Bi$_{\mathrm{Se}}$ in a sheet of Sb$_2$SeTe$_2$ (in-plane biaxial strain ε = +1.2%, substitution fraction 1/7) was studied in hybrid DFT (HSE06) (remark: doubtful), where its net spin magnetisation per cell equals 1 Bohr magnetons.